First-principles data

Task: estimate the SCAN+rVV10 result for CaAgSb (P6$_{3}$mc, No. 186) (remark: doubtful: the gap is so narrow that the bands may be inverted).
Answer: electron effective mass m* 0.34 m₀

Q: What does r2SCAN give for Al$_{5}$N$_{2}$PAs$_{2}$ (Cm, No. 8)?
A: The heat of formation is -0.76 eV atom⁻¹.